First-principles data

r2SCAN meta-GGA gives a S-on-O substitution adjacent to an O vacancy in alpha-quartz SiO<sub>2</sub> (overall spin moment 1 μB when the defect charge is +1, 0 μB when it is 0, metastable arrangement when it is +1) (remark: one charge is never the lowest (negative U); such barriers missed their lab check, and real ones can be far lower) a classical hole-capture energy barrier from the crossing of the configuration-coordinate curves, initial charge 0 of 0.00 eV and a Marcus barrier for hole capture in charge state 0 of 0.00 eV.
r2SCAN meta-GGA gives a W-on-In substitution adjacent to a H interstitial in InGaZnO<sub>4</sub> (P2/m) (ordered cation arrangement, at the In site with 6 O nearest neighbours, mean distance 2.19 Å, net magnetization 1 μB in charge state +3 and 2 μB in charge state +2) (remark: the pair isn't bound at some charges; such barriers missed their lab check, and real ones can be far lower) a classical hole-capture energy barrier from the crossing of the configuration-coordinate curves, initial charge +2 of 0.18 eV.
HSE06 hybrid DFT gives interstitial As in diamond cubic Si (Fd-3m) (net spin 0 μB at charge +1 and 1 μB at charge 0) (remark: one vibration describes it poorly; such barriers missed their lab check, and real ones can be far lower) a classical hole-capture energy barrier from the crossing of the configuration-coordinate curves, initial charge 0 of 0.05 eV and a Marcus barrier for hole capture in charge state 0 of 0.01 eV.
DD-r2SCAN gives a N interstitial in 4H-SiC (P6<sub>3</sub>mc) (N↑ − N↓ equivalent to 0 μB at q = +1 and 1 μB at q = 0) (remark: from an extrapolated curve; such barriers missed their lab check, and real ones can be far lower) a classical electron trapping barrier from configuration-coordinate potential energy curves, defect charge +1 before capture of 2.19 eV.
r2SCAN meta-GGA gives Ge on N's site in wurtzite GaN (P63mc) (net spin 1 μB at charge 0 and 0 μB at charge -1) (remark: from an extrapolated curve; such barriers missed their lab check, and real ones can be far lower) a classical hole-capture energy barrier from the crossing of the configuration-coordinate curves, initial charge -1 of 0.50 eV.
HSE06 hybrid DFT predicts that N on O's site in monoclinic HfO2 (P21/c) (on the O site with 3 Hf neighbours at a mean 2.08 Å, net spin 0 μB at charge +3 and 1 μB at charge +2, in a metastable form at charge +2) (remark: one charge is never the lowest (negative U); a lower electronic state was found; the carrier changes its orbital on the way; one vibration describes it poorly; from an extrapolated curve; such barriers missed their lab check, and real ones can be far lower) has a classical electron trapping barrier from configuration-coordinate potential energy curves, defect charge +3 before capture of 0.00 eV.
HSE06 hybrid DFT predicts that Tc on Ga's site in β-Ga2O3 (C2/m) (on the Ga site with 6 O neighbours at a mean 2.00 Å, net spin 2 μB at charge +2 and 3 μB at charge +1) (remark: such barriers missed their lab check, and real ones can be far lower) has a classical electron trapping barrier from configuration-coordinate potential energy curves, defect charge +2 before capture of 1.25 eV and a Marcus barrier for electron capture in charge state +2 of 1.50 eV.
DD-r2SCAN predicts that an Os-on-Si substitution in beta-Si<sub>3</sub>N<sub>4</sub> (N↑ − N↓ equivalent to 1 μB at q = +1 and 0 μB at q = 0) (remark: from an extrapolated curve; such barriers missed their lab check, and real ones can be far lower) has a classical hole-capture energy barrier from the crossing of the configuration-coordinate curves, initial charge 0 of 0.71 eV.
DD-r2SCAN predicts that Cr on Ga's site in zinc-blende GaAs (F-43m) (net spin 3 μB at charge 0 and 4 μB at charge -1) (remark: from an extrapolated curve; such barriers missed their lab check, and real ones can be far lower) has a classical electron trapping barrier from configuration-coordinate potential energy curves, defect charge 0 before capture of 0.45 eV and a classical hole-capture energy barrier from the crossing of the configuration-coordinate curves, initial charge -1 of 0.77 eV.
r2SCAN meta-GGA gives a N vacancy in wurtzite AlN (N↑ − N↓ equivalent to 0 μB at q = -1 and 1 μB at q = -2) (remark: the spin is unsure; a lower electronic state was found; the carrier changes its orbital on the way; a real capture probably passes through an excited state; from an extrapolated curve; such barriers missed their lab check, and real ones can be far lower) a classical electron trapping barrier from configuration-coordinate potential energy curves, defect charge -1 before capture of 0.22 eV.
r2SCAN meta-GGA predicts that an Os-on-Zr substitution in monoclinic ZrO<sub>2</sub> (P2<sub>1</sub>/c) (overall spin moment 0 μB when the defect charge is -2, 1 μB when it is -3, metastable arrangement when it is -2) (remark: a lower electronic state was found; one charge is never the lowest (negative U); the host also self-traps holes; from an extrapolated curve; such barriers missed their lab check, and real ones can be far lower) has a classical hole-capture energy barrier from the crossing of the configuration-coordinate curves, initial charge -3 of 1.45 eV.
HISS gives a Pt-on-Si substitution in zinc-blende SiGe (chemically ordered alloy, total spin moment of 1 μ_B in the +1 charge state and 2 μ_B in the 0 charge state) (remark: the same atoms are lower as another defect; the spin is unsure; from an extrapolated curve; such barriers missed their lab check, and real ones can be far lower) a classical electron trapping barrier from configuration-coordinate potential energy curves, defect charge +1 before capture of 1.43 eV and a classical hole-capture energy barrier from the crossing of the configuration-coordinate curves, initial charge 0 of 0.15 eV.
HSE06 hybrid DFT gives a Ga-on-Hf substitution in HfZrO<sub>4</sub> (Pc) (N↑ − N↓ equivalent to 1 μB at q = 0 and 0 μB at q = -1) (remark: the same atoms are lower as another defect; such barriers missed their lab check, and real ones can be far lower) a classical electron trapping barrier from configuration-coordinate potential energy curves, defect charge 0 before capture of 2.31 eV.
HSE06 hybrid DFT predicts that a Ga-on-P substitution in ZB InP (overall spin moment 0 μB when the defect charge is +4, 1 μB when it is +3, metastable arrangement when it is +3) (remark: it has rearranged away from the named sites; one charge is never the lowest (negative U); such barriers missed their lab check, and real ones can be far lower) has a classical hole-capture energy barrier from the crossing of the configuration-coordinate curves, initial charge +3 of 0.00 eV and a Marcus barrier for hole capture in charge state +3 of 0.01 eV.
HSE06 hybrid DFT predicts that interstitial Mn in diamond-cubic Ge (Fd-3m) (net spin 5 μB at charge +2 and 4 μB at charge +1) (remark: from an extrapolated curve; such barriers missed their lab check, and real ones can be far lower) has a classical electron trapping barrier from configuration-coordinate potential energy curves, defect charge +2 before capture of 0.21 eV.
HISS gives a Rh-on-Al substitution in sapphire (Al<sub>2</sub>O<sub>3</sub>) (N↑ − N↓ equivalent to 1 μB at q = +1 and 0 μB at q = 0) (remark: such barriers missed their lab check, and real ones can be far lower) a classical hole-capture energy barrier from the crossing of the configuration-coordinate curves, initial charge 0 of 0.24 eV and a Marcus barrier for hole capture in charge state 0 of 0.22 eV.
HSE06 hybrid DFT predicts that a W-on-Sn substitution in cassiterite (SnO<sub>2</sub>) (N↑ − N↓ equivalent to 0 μB at q = +2 and 1 μB at q = +1) (remark: such barriers missed their lab check, and real ones can be far lower) has a classical electron trapping barrier from configuration-coordinate potential energy curves, defect charge +2 before capture of 0.00 eV, a Marcus barrier for electron capture in charge state +2 of 0.00 eV, a classical hole-capture energy barrier from the crossing of the configuration-coordinate curves, initial charge +1 of 0.40 eV and a Marcus barrier for hole capture in charge state +1 of 0.39 eV.
HISS predicts that a Si vacancy in Si<sub>2</sub>N<sub>2</sub>O (Cmc2<sub>1</sub>) (overall spin moment 1 μB when the defect charge is -1, 0 μB when it is -2, metastable arrangement when it is -1) (remark: one charge is never the lowest (negative U); such barriers missed their lab check, and real ones can be far lower) has a classical electron trapping barrier from configuration-coordinate potential energy curves, defect charge -1 before capture of 2.43 eV, a Marcus barrier for electron capture in charge state -1 of 2.42 eV and a Marcus barrier for hole capture in charge state -2 of 0.53 eV.
HSE06 hybrid DFT predicts that a Hf vacancy in HfSiO<sub>4</sub> (I4<sub>1</sub>/amd) (N↑ − N↓ equivalent to 1 μB at q = -3 and 0 μB at q = -4) (remark: one charge is never the lowest (negative U); the carrier changes its orbital on the way; such barriers missed their lab check, and real ones can be far lower) has a classical electron trapping barrier from configuration-coordinate potential energy curves, defect charge -3 before capture of 2.47 eV and a Marcus barrier for hole capture in charge state -4 of 0.11 eV.